Calculated properties

In₄Ga₄SSe₇ (No. 6), under uniaxial strain of +1.2% in the [010] direction
functional: r2SCAN+D3(BJ)
calculated bandgap energy: 0.85 eV

GeSiCSn (No. 156), at p = 3 GPa
functional: r2SCAN+rVV10
near-Fermi-level density of states (DOS, window half-width ≈ 0.2 eV): 0.168 states/eV per atom

NiCdBi₈ (No. 21)
functional: PBEsol
near-Fermi-level density of states (DOS, window half-width ≈ 0.2 eV): 0.549 states/eV per atom

Pb₂SnS₂Se (No. 107), under uniaxial strain of +0.5% in the [100] direction
functional: PBEsol
length of lattice vector c: 17.74 Å
calculated density: 7.190 g/cm^3
mean nearest-neighbour distance: 2.891 Å
shortest Se nearest-neighbour distance: 2.967 Å
longest Se–X distance (X = first-shell neighbor): 3.054 Å
mean strain normal to the load axis: -0.161 %

magnesium germanium phosphide (No. 33)
functional: PBEsol
calculated bandgap energy: 1.32 eV
observed: MgGeP2 (sphalerite, F-43m): band gap = 2.0 eV

In₂NI (No. 187)
functional: HSE06
calculated smallest valence-to-conduction band gap at the same k-point: 0.760 eV

CuIn₄ (No. 139)
functional: revPBE
remark: doubtful: it includes the strain energy of another functional's geometry
formation enthalpy: 0.06 eV per atom

Bi₂STe₂, 2D sheet
functional: PBE+D3
remark: doubtful
ionization energy: 6.17 eV